First-principles data

reaction Ir(CH2CHCHCH2)(Cp)* → Ir(CH2CHCCH2)(Cp)* + H* on Ir(211) / harmonic transition-state theory on r2SCAN+rVV10//rev-vdW-DF2 (remark: the same calculation in rev-vdW-DF2 missed its lab check on barriers; the barrier may be too low, as DFT didn't follow the whole path; DFT didn't follow the whole path) / log10 of the forward rate constant in s⁻¹ (200 °C) 11.2 / log10 of the forward rate constant in s⁻¹ (300 °C) 11.7 / log10 of the forward rate constant in s⁻¹ (400 °C) 12.0 / log10 of the backward rate constant in s⁻¹ (300 °C, per site at unit coverages) -1.1
surface reaction CH3CH2OH* → CH3CH2O* + H* over Ru(0001) at a chd coverage of 1.9 per nm², 1.59 nm² cell, chd: 1,3-cyclohexadiene / harmonic transition-state theory on optB88-vdW//rev-vdW-DF2 (remark: the same calculation in rev-vdW-DF2 missed its lab check on clean surfaces' barriers) / log10 of the forward rate constant in s⁻¹ (200 °C) 8.5 / log10 of the forward rate constant in s⁻¹ (300 °C) 9.2 / log10 of the forward rate constant in s⁻¹ (400 °C) 9.8 / log10 of the backward rate constant in s⁻¹ (300 °C, per site at unit coverages) 3.7
the reaction BHI2* → BHI* + I* on Mo(111) / harmonic transition-state theory on r2SCAN+rVV10//rev-vdW-DF2 (remark: the same calculation in rev-vdW-DF2 missed its lab check on barriers; the saddle is mainly another motion than the bond's breaking; a reactant or product has no intact minimum; further bonds break past the saddle) / log10 of the forward rate constant in s⁻¹ (200 °C) 12.2 / log10 of the forward rate constant in s⁻¹ (300 °C) 12.3 / log10 of the forward rate constant in s⁻¹ (400 °C) 12.3 / log10 of the reaction probability per collision from the gas (300 °C) 0.0
the reaction CH2* → CH* + H* on Rh(100) / harmonic transition-state theory on RPBE//rev-vdW-DF2 / log10 of the forward rate constant in s⁻¹ (200 °C) 13.0 / log10 of the forward rate constant in s⁻¹ (300 °C) 13.1 / log10 of the forward rate constant in s⁻¹ (400 °C) 13.1 / log10 of the backward rate constant in s⁻¹ (300 °C, per site at unit coverages) 6.1